Calculations on a vacancy of In in bixbyite In2O3 [Ia-3] (charge +2, spin 3/2, on the In site with 6 O at a mean 2.19 Å, about C2 symmetry, nucleus: In with 6 O at 2.12 to 2.47 Å, 4.16 Å from the atom with the most spin, mean of 2 alike) with r2SCAN on HSE06 geometries (remark: a lower, rearranged state exists; the state is in doubt; the ground state is unsure) yield an indium-115 quadrupole coupling constant eQV_zz/h of 196 MHz and a Voronoi spin population of the atom of -0.001 electrons.